Calculated properties

In-Ga-Zn oxide (amorphous, 1:3:6 metal atomic ratio), O atom (neighbours Zn at 1.95 Å (which has 4 O), Zn at 1.99 Å (4 O), Zn at 2.01 Å (4 O), Zn at 2.11 Å (4 O)), melt-quench model no. 6, without defects, 1 eV smearing, energy calibration from the experimental ZnO peak position; LAK with a full core hole on r2SCAN geometries (remark: such values missed their lab check; a learned potential made the glass); position of the 5th of 5 absorption peaks at the O K edge 546.5 eV
amorphous In-Ga oxide (In:Ga = 2:1), O atom (neighbours Ga at 1.91 Å (which has 4 O), In at 2.11 Å (5 O), In at 2.17 Å (6 O), Ga at 2.19 Å (5 O)), defect-free, quenched sample 1, 1 eV broadening, energy scale calibrated to ZnO's measured peak; r2SCAN with half a core hole (remark: such values missed their lab check; a learned potential made the glass); position of the 5th of 5 absorption peaks at the O K edge 545.0 eV
amorphous In-Ga oxide (In:Ga = 1:2), O atom (neighbours Ga at 1.75 Å (which has 3 O), In at 2.15 Å (5 O), In at 2.26 Å (7 O); 2.79 Å from the defect) at an O vacancy (charge +2; the missing O was bonded to 2 Ga; nearest metals Ga at 2.2 Å, Ga at 2.7 Å, Ga at 2.9 Å, In at 3.4 Å and In at 3.5 Å), 1 eV broadening, energy scale calibrated to ZnO's measured peak; r2SCAN with a full core hole (remark: such values missed their lab check; a learned potential made the glass); position of the 5th of 5 absorption peaks at the O K edge 546.5 eV
amorphous In-Ga-Zn oxide (In:Ga:Zn = 2:2:1), O atom (neighbours Zn at 1.94 Å (which has 4 O), Zn at 1.97 Å (5 O), In at 2.04 Å (6 O)), defect-free, quenched sample 8, 1 eV broadening, energy scale calibrated to ZnO's measured peak; r2SCAN with a full core hole (remark: such values missed their lab check; a learned potential made the glass); position of the 5th of 6 absorption peaks at the O K edge 543.3 eV; position of the 6th of 6 absorption peaks at the O K edge 546.5 eV
amorphous In-Zn oxide (In:Zn = 1:5), O atom (neighbours Zn at 1.96 Å (which has 4 O), Zn at 1.98 Å (4 O), Zn at 2.13 Å (4 O), In at 2.17 Å (5 O); 2.84 Å from the defect) at an O vacancy (charge 0; the missing O was bonded to 4 Zn; nearest metals Zn at 1.7 Å, Zn at 1.9 Å, Zn at 2.1 Å, Zn at 2.8 Å and Zn at 2.9 Å), 1 eV broadening, energy scale calibrated to ZnO's measured peak; r2SCAN with half a core hole (remark: such values missed their lab check; a learned potential made the glass; it may ionize in a larger cell); position of the 5th of 5 absorption peaks at the O K edge 546.8 eV
In-Ga-Zn oxide (amorphous, 4:1:1 metal atomic ratio), O atom (neighbours Ga at 1.89 Å (which has 5 O), In at 2.07 Å (5 O), In at 2.24 Å (5 O)), melt-quench model no. 5, without defects, 1 eV smearing, energy calibration from the experimental ZnO peak position; r2SCAN with half a core hole (remark: such values missed their lab check; a learned potential made the glass); position of the 5th of 5 absorption peaks at the O K edge 544.3 eV
non-crystalline In-Ga oxide of metal composition In:Ga = 1:5, O atom (neighbours Ga at 1.86 Å (which has 5 O), Ga at 1.87 Å (4 O), Ga at 1.90 Å (5 O); 3.82 Å from the defect) at an O vacancy (charge 0; the missing O was bonded to 3 Ga; nearest metals Ga at 1.5 Å, Ga at 1.8 Å, Ga at 2.1 Å, Ga at 3.2 Å and Ga at 3.5 Å), 1 eV broadening, energies calibrated against the measured ZnO peak; r2SCAN with a full core hole (remark: such values missed their lab check; a learned potential made the glass); position of the 5th of 5 absorption peaks at the O K edge 545.5 eV
amorphous In-Ga-Zn oxide (In:Ga:Zn = 3:2:1), O atom (neighbours Ga at 1.85 Å (which has 4 O), Zn at 1.95 Å (4 O), In at 2.16 Å (5 O)), defect-free, quenched sample 1, 1 eV broadening, energy scale calibrated to ZnO's measured peak; LAK with a full core hole on r2SCAN geometries (remark: such values missed their lab check; a learned potential made the glass); position of the 5th of 5 absorption peaks at the O K edge 545.3 eV